Simulation summary

According to r²SCAN+rVV10, monoclinic ordered InTe$_{0.75}$Se$_{0.25}$ (P2/c) has an In 5s partial density of states at the Fermi level per eV per In atom of 0.34, an In 5p partial density of states at the Fermi level per eV per In atom of 0.17, a Te 5s partial density of states at the Fermi level per eV per Te atom of 0.020, a Te 5p partial density of states at the Fermi level per eV per Te atom of 0.36 and a Se 4p partial density of states at the Fermi level per eV per Se atom of 0.38.